Simulation summary

Compound; Case; Theory; Remark; Result
amorphous In-Ga oxide (In:Ga = 1:2); hydroxyl's O at an O vacancy holding two H (charge +2); LAK ΔSCF on r2SCAN geometries; "a learned potential made the glass; without the cell's charged background, about 0.2 eV higher per unit of positive charge; some sites aren't minima in HSE06; some sites include a lasting rearrangement of the glass"; "mean O 1s binding energy of 8 sites minus that of all O atoms in the defect-free film 1.38 eV; minimum ΔE_B(O 1s) over 8 sites, referenced to the mean for O in the defect-free film 0.82 eV; maximum ΔE_B(O 1s) over 8 sites, referenced to the mean for O in the defect-free film 2.08 eV"
B1 magnesium oxide; B–B complex (BMg–BMg), charge +2, atom: O with 1 B at 1.38 Å and 3 Mg at 2.07 to 2.15 Å, 1.4 Å from the defect; HSE06 ΔSCF on r2SCAN geometries; such values missed their lab check; O 1s core-level shift (CLS) referenced to the ideal bulk crystal 2.24 eV
SiO2(101) (α-cristobalite, single SiOH: 4.9 nm⁻²); "O atom (in C8H21HfO4; bonded to H, C and Hf; donating an H bond to O) of reacted Hf(OEt)4 (turned into C8H21HfO4 (with H from the slab, on O)), adsorbed at an areal density of 0.61/nm²"; PBEsol ΔSCF on r2SCAN+rVV10 geometries; "not checked against measurements; other products may be lower"; core-level O 1s binding-energy shift (relative to O bonded to C and Hf in gaseous Hf(OEt)4, a mean over 4 such atoms) 2.05 eV
In-Zn-O in the amorphous phase (In:Zn at. ratio 2:1); "O atom (neighbours Zn at 1.99 Å (which has 4 O), In at 2.09 Å (6 O), In at 2.11 Å (4 O), In at 2.22 Å (6 O); 3.51 Å from the defect) at an O vacancy (charge 0; the missing O was bonded to 3 In; nearest metals In at 1.7 Å, In at 2.1 Å, In at 3.4 Å, In at 3.6 Å and In at 3.8 Å)"; LAK ΔSCF on r2SCAN geometries; "not checked against measurements; a learned potential made the glass; it may ionize in a larger cell"; O 1s XPS binding energy shift vs. the mean over O atoms in the defect-free film -0.23 eV
monoclinic HfO2(001) on amorphous SiO2; "O atom (bonded to 1 Si at 1.57 Å and 1 Hf at 1.96 Å with an angle of 158°; 4.3 Å from the defect's centre; 0.8 Å into the amorphous SiO2 from the interface) at interstitial H (charge -1; 0.5 Å into the amorphous SiO2 from the interface) in a stack"; r2SCAN ΔSCF on HSE06 geometries; "atoms' shifts narrowly missed their lab check; one small model of the interface; includes this model's interface dipole"; O 1s core-level shift relative to the mean binding energy inside the defect-free monoclinic HfO2 -0.31 eV
HfO2-covered Si(001); "O atom (bonded to 2 Si at 1.64 to 1.74 Å with an angle of 148°; 1.7 Å from the defect's centre; 0.2 Å into the amorphous HfO2 from the interface) at a Si dangling bond (backed by two Si and one O) (charge -1; 0.1 Å into the Si from the interface) in a stack"; PBEsol ΔSCF on HSE06 geometries; "atoms' shifts narrowly missed their lab check; one small model of the interface"; "O 1s binding energy shift with respect to the same atom without the defect -0.78 eV; O 1s ΔBE, initial-state part (with defect minus without, same atom) -0.57 eV; ΔE_B^final(O 1s), screening term only, vs. the same atom without the defect -0.21 eV"
bilayer of a-Al2O3 on top of a-InGaZnO4; "O atom (bonded to 3 Al at 1.82 to 2.13 Å and 1 In at 2.13 Å; bonded to the added In; 4.0 Å into the amorphous Al2O3 from the interface) at In on Al's site (charge 0; 5.1 Å into the amorphous Al2O3 from the interface) in a stack"; PBEsol ΔSCF on HSE06 geometries; "atoms' shifts narrowly missed their lab check; one small model of the interface"; "O 1s binding energy shift with respect to the same atom without the defect 0.34 eV; O 1s ΔBE, initial-state part (with defect minus without, same atom) 0.75 eV; ΔE_B^final(O 1s), screening term only, vs. the same atom without the defect -0.41 eV"
Si0.5Ge0.5(100)-(2×1) slab whose dimer atoms each carry one Cl; "O atom (in Cl2MoO2; bonded to Mo) of reacted MoO2Cl2 (turned into Cl3MoO2 (with Cl from the slab, on Si)), adsorbed at an areal density of 0.82/nm²"; HSE06 ΔSCF on r2SCAN+rVV10 geometries; "not checked against measurements; one random arrangement of the alloy; other products may be lower; less sure, as electrons probably drifted into a level that the hole pulls down"; O 1s XPS chemical shift referenced to the O atom bonded to Mo in the free MoO2Cl2 molecule -1.36 eV
amorphous Ta2O5 between TiN(001) electrodes with 5.2 more O per nm²; "O atom (bonded to 1 H at 0.97 Å, 1 Ti at 2.06 Å and 1 Ta at 2.13 Å; bonded to the added H; 2.0 Å into the amorphous Ta2O5 from the electrode's outer plane) at interstitial H (2.4 Å into the amorphous Ta2O5 from the electrode's outer plane) in a stack"; PBEsol ΔSCF on r2SCAN geometries; "atoms' shifts narrowly missed their lab check; one small model of the interface; the shift's zero is unsure by a few tenths of an eV"; "shift in the oxygen 1s core-electron binding energy from its mean between 3 and 5.5 Å from the metal in defect-free amorphous Ta2O5 1.09 eV; initial-state term of ΔE_B(O 1s) relative to the mean E_B at 3–5.5 Å from the metal in defect-free amorphous Ta2O5 0.54 eV; final-state contribution to the O 1s core-level shift relative to the average line 3 to 5.5 Å from the metal in defect-free amorphous Ta2O5 0.55 eV"
amorphous In-Ga oxide (In:Ga = 2:1); "O atom (of a hydroxyl; neighbours Ga at 1.95 Å (which has 4 O), In at 2.33 Å (6 O), In at 2.34 Å (6 O); H at 0.978 Å; 0.98 Å from the defect) at an O vacancy holding two H (charge +2; as one H on metal and a hydroxyl; the missing O was bonded to 4 In; nearest metals In at 2.1 Å, In at 2.2 Å, In at 2.5 Å, In at 2.6 Å and Ga at 3.6 Å)"; HSE06 ΔSCF on r2SCAN geometries; "a learned potential made the glass; without the cell's charged background, about 0.2 eV higher per unit of positive charge"; O 1s XPS binding energy shift vs. the mean over O atoms in the defect-free film 1.91 eV
glassy Ga2O3; "O atom (neighbours Ga at 1.89 Å (which has 5 O), Ga at 1.90 Å (4 O), Ga at 1.99 Å (5 O), Ga at 2.10 Å (4 O); 3.97 Å from the defect) at an O vacancy holding one H (charge -1; as H on metal; the missing O was bonded to 3 Ga; nearest metals Ga at 1.6 Å, Ga at 1.9 Å, Ga at 2.1 Å, Ga at 3.2 Å and Ga at 3.4 Å)"; HSE06 ΔSCF on r2SCAN geometries; "not checked against measurements; a learned potential made the glass; metals trap two of the electrons; without the cell's charged background, about 0.2 eV higher per unit of positive charge"; O 1s XPS binding energy shift vs. the mean over O atoms in the defect-free film 0.68 eV
SiO2-covered Si(111); "O atom (bonded to 2 Si at 1.62 to 1.64 Å with an angle of 140°; 2.6 Å from the defect's centre; 5.1 Å into the amorphous SiO2 from the other interface) at an O vacancy (charge 0; 5.6 Å into the amorphous SiO2 from the interface) in a stack"; HSE06 ΔSCF; "atoms' shifts narrowly missed their lab check; one small model of the interface"; O 1s binding energy shift with respect to the same atom without the defect -0.33 eV